DFT (PBE) run on MoAs2 (C2/m) finished: N(E) within ~0.2 eV of EF = 0.344 states/eV per atom